Calculated properties

DFT-r2SCAN gives K2Zr11NbTe8 (space group Amm2) a formation energy of -0.82 eV/atom.
PBEsol predicts that the Si supercell with 3 O inserted and 1 Si deleted (structure no. 640529) has an energy from the start of -0.37 eV.